Computed values

* MnSnGeO$_5$ in C2/c, monoclinic: HSE06 electronic permittivity 3.57, refractive index 1.89, birefringence 0.060, reflectance below the gap 0.095, electronic polarisability 10.8 Å³ per formula unit